orthorhombic BaRu₂O₆ (space group Pbam, orthorhombic), (010) slab, film 10.1 angstroms in thickness
functional: r²SCAN
mean nearest-neighbor separation: 1.967 Å
height difference between the highest and lowest nuclei in the film: 9.106 Å
minimum nearest-neighbour distance: 1.780 Å

WRu₃Al₂, (110) thin film, parent-cubic {110} orientation, thickness of about 8 Å, with replacement of the outermost aluminum by copper
functional: GGA-PBEsol
mean nearest-neighbor separation: 2.530 Å
vertical distance between the top and bottom atoms: 6.486 Å
separation between a replacement atom and the closest atom in the rest of the thin film: 2.584 Å